First-principles data

cubic MgRuNiGa (space group F$\bar{4}$3m), neutral nickel-on-magnesium antisite (NiMg), 32-atom simulation cell, with respect to the elemental phases by LDA (remark: doubtful: it includes the strain energy of another functional's geometry) -> defect formation energy 0.57 eV